With r²SCAN, we obtain for Ce6GdTh (space group I4mm) a largest atomic moment of 7.40 μB, a magnetisation of 0.37 T and a size of the spin polarisation at Fermi level of 3 %. With r²SCAN, we obtain for Hf5NiOs4 (space group P4/mmm, no. 123) a volume of 17 Å³/atom. Calculations on Ta3Ni5 (space group P4/mmm, no. 123) with r²SCAN yield a formation energy of -0.2 eV/atom. With HSEsol, we obtain for ZrICl (space group Pnma, no. 62) a volume of 28 Å³/atom. Calculations on AsBrCl4 (space group Pmmn, no. 59) with r2SCAN+D4 yield a density of 2.80 g/cm³ and an energy above competing phases of 86 meV/atom. Calculations on LaZnSi (space group I4_1md, no. 109) with PBE yield a calculated band gap of 0.0 eV. With r²SCAN, we obtain for elpasolite K2NaFeF6 a calculated least direct gap of 2.85 eV. With r²SCAN, we obtain for CoNi3Ge3Sb (space group Pm) a formation energy of -0.2 eV/atom. Calculations on OsSbTe (space group P2_1/c, no. 14) with r2SCAN+rVV10 yield a net magnetic moment of 0.0 μB/atom. With r²SCAN, we obtain for Sr3Fe2O7 (space group I4/mmm) a formation energy of -2.4 eV/atom. Calculations on LaPt3Ge2 (space group P6/mmm, no. 191) with r²SCAN yield a density of 12.78 g/cm³, an energy above competing phases of 179 meV/atom and a states at Fermi level of 0.73 per eV per atom. With r²SCAN, we obtain for BaTiN2 (space group Cmce, no. 64) a density of 4.97 g/cm³, an energy above competing phases of 21 meV/atom and a cohesive energy of 5.58 eV/atom.